Crystal  Symmetry  Case  Method  Calculated band gap [eV]
SrLa2Cu6  P6/mmm  (10-10) surface, 12.8 Å film  r²SCAN+SOC  0.00
NbW3  Fm-3m, #225  -  MS-PBEl  0.00
ZrNi2Ga  -  film, in (110) orientation,, ~8 Å thick, outermost Ga replaced by Ge  AM05  0.00
melilite-type Ba2CuGe2O7 (100)  -  4.2 Å thick film  r²SCAN+rVV10  1.46